{"formula": "Hf₆Zr₂N", "sg": "No. 225", "xc": "rev-vdW-DF2", "near-Fermi-level density of states (DOS, window half-width ≈ 0.4 eV) [states/eV per atom]": 1.060}
{"formula": "NbNi2", "sg": "I4/mmm", "case": "(001) surface, 15.6 Å film", "xc": "DFT (LDA)", "remark": "doubtful: it includes the strain energy of another functional's geometry", "surface formation energy [J m⁻²]": 2.81}
{"formula": "CeRuAsO", "sg": "No. 129", "case": "(101) surface plane, 10.8 Å film", "xc": "PBEsol+SOC", "magnetization M [μB per atom]": 0.12}
{"formula": "InGa₅Al₂As₈", "sg": "No. 160", "case": "neutral As vacancy defect (site 5 of 8), 48-atom cell", "xc": "DFT-PBEsol", "remark": "doubtful: the moment doesn't fit the electron count, so bands are partly filled on this k-mesh", "net spin magnetization integrated over the cell [μB]": 0.630, "maximum local spin moment [μB]": 0.064}